crystal	space group	system	theory	density [g/cm³]	mean distance to the nearest neighbour [Å]	lattice constant a [Å]	lattice constant b [Å]	lattice constant c [Å]	β of the conventional cell [°]
monoclinic Ge4SeSTe2	Pm	SL with (m, n) = (1, 1)	r2SCAN+rVV10	5.178	2.573	6.646	3.916	8.340	104.0